Calculated properties

* reaction Ru(dmbd)(CO)* → Ru(CO)* + dmbd* on Ru(0001), dmbd: 2,3-dimethylbutadiene: RPBE//rev-vdW-DF2 (remark: no saddle, as the path falls straight to the products) energy of the proposed path's top above the adsorbed reactant 0.78 eV